* a 5-atom W cluster on graphene, lowest flat-lying form: r2SCAN+rVV10 (remark: the flat form isn't level) shortest W-W distance in the cluster 2.23 angstrom, min. distance to a surface carbon atom 2.23 angstrom, cluster charge by Bader (QTAIM) partitioning 1.95 e, cluster net spin magnetic moment from Hirshfeld analysis 1.2 μB, cluster/support interaction energy with the isolated cluster kept at its adsorbed geometry (positive for attraction) 2.96 eV